Computed values

When hexagonal CsAs4N3O6 (#191) is calculated with vdW-DF-C09 (remark: doubtful: it includes the strain energy of another functional's geometry), the E_form is -1.0 eV per atom.
When monoclinic Ti3Co3NiPtAl2 (#8) is calculated with DFT (r2SCAN), the density of states N(E) averaged over approximately EF ± 0.2 eV is 0.600 states/eV per atom, the spin polarisation near the Fermi level is 18.06 % and the largest atomic spin magnetic moment is 1.516 Bohr magnetons.
We ran SCAN+rVV10 on tetragonal ScAg5As (#123) and found that its density of states N(E) averaged over approximately EF ± 0.2 eV is 0.485 states/eV per atom.
We ran vdW-DF on monoclinic LaV2O6 (#12) and found that its largest atomic spin magnetic moment is 0.499 Bohr magnetons.
We ran OFR2 on rhombohedral Ti7Mo6 (#166) (biaxial ε∥ = -0.75%, (0001) plane) and found that its density of states N(E) averaged over approximately EF ± 0.4 eV is 1.069 states/eV per atom.
We ran DFT (r2SCAN) on stannite Cu2CdSnSe4 (I-42m) (-3% uniaxial strain along [100], other dimensions held) and found that its E_strain is 5.819 meV per atom and its axial stress under uniaxial loading (tensile positive) is -2.448 GPa.
When an atomically thin sheet of AlSe (-1% in-plane biaxial strain) is calculated with HSE06@PBE, the calculated VBM–CBM gap is 2.8 eV.
We ran HSE03 on tetragonal AgAlTiSe4 (#82) (with the lattice vectors of AgAlSnSe4) and found that its calculated Eg (direct) is 2.130 eV.
When InCuAl2O4 (P-6m2) (-2.25% uniaxial strain along [11-20]) is calculated with DFT (r2SCAN) (remark: without LO-TO splitting), the highest-frequency Γ mode without LO–TO splitting is 819 1/cm.
We ran PET-OMat-S (machine-learned potential) on Rb2MnFeC6N6 (Fm-3m) (-1% uniaxial strain along [111]) and found that its cell volume per atom is 16 A^3/atom.
When cubic Ba2SnTiO6 (#225) is calculated with hybrid DFT (HSE06), the cell volume per atom is 13 A^3/atom.
We ran DFT (PBEsol) on orthorhombic Ti2ZnGa3 (#65) (under uniaxial strain of -1.5% in the [100] direction, other dimensions fixed) and found that its calculated VBM–CBM gap is 0.0 eV.